compound & symmetry & case & functional & remark & result \\
\hline
Ga$_3$AlNP$_3$ & P3m1 & neutral Al antisite on the Ga site (Al$_{\mathrm{Ga}}$) (next to 3 N and 1 P), 32-atom supercell, elemental reference states & SevenNet-0 (machine-learned potential) & - & defect formation enthalpy ΔH$_f$ -1.15 eV \\
Ag3Ga2 & R-3 & - & HSE06 & doubtful: it includes the strain energy of another functional's geometry & enthalpy of formation 0.04 eV atom⁻¹ \\